An In atom (bonded to 5 O; 2.96 Å from the defect) at an O vacancy with one H 3.7 Å away (charge +1; as H on metal; the missing O was bonded to 3 In and 2 Zn; the metals nearest to the vacant site are Zn at 2.2 Å, In at 2.2 Å, In at 2.3 Å, In at 2.5 Å and Zn at 2.5 Å) in amorphous oxide with a metal composition of In:Ga:Zn = 2:1:3 was studied in LAK on r²SCAN geometries (remark: such values missed their lab check, which had only other elements; a learned potential made the glass), where its C_Q(¹¹⁵In) equals 146 MHz.
An In atom (bonded to 6 O; 3.74 Å from the defect) at an O vacancy holding one H (charge -1; as H on metal; the missing O was bonded to 4 In; nearest metals In at 2.2 Å, In at 2.3 Å, In at 2.5 Å, In at 2.6 Å and Ga at 3.5 Å) in amorphous oxide with a metal composition of In:Ga:Zn = 3:1:1 was studied in HSE06 on r²SCAN geometries (remark: such values missed their lab check, which had only other elements; a learned potential made the glass; it may ionize in a larger cell; metals trap two of the electrons, and in HSE06 such forms are almost never as stable as charge +1), where its C_Q(¹¹⁵In) equals 174 MHz.
An In atom (bonded to 6 O; 3.50 Å from the defect) at an O vacancy (charge 0; the missing O was bonded to 2 In and 2 Ga; nearest metals Ga at 1.7 Å, Ga at 1.8 Å, In at 2.0 Å, In at 2.4 Å and In at 3.5 Å) in amorphous oxide with a metal composition of In:Ga:Zn = 3:2:1 was studied in HSE06 on r²SCAN geometries (remark: such values missed their lab check, which had only other elements; a learned potential made the glass; includes a lasting rearrangement of the glass), where its C_Q(¹¹⁵In) equals 168 MHz.
An In atom (bonded to 6 O; 3.68 Å from the defect) at an O vacancy with one H 2.8 Å away (charge -1; as H on metal; the missing O was bonded to 4 In; the metals nearest to the vacant site are In at 1.8 Å, In at 2.1 Å, In at 2.1 Å, In at 2.6 Å and In at 3.7 Å) in In2O3 in the amorphous phase was studied in HSE06 on r²SCAN geometries (remark: such values missed their lab check, which had only other elements; a learned potential made the glass; it may ionize in a larger cell; metals trap two of the electrons, and in HSE06 such forms are almost never as stable as charge +1), where its C_Q(¹¹⁵In) equals 304 MHz.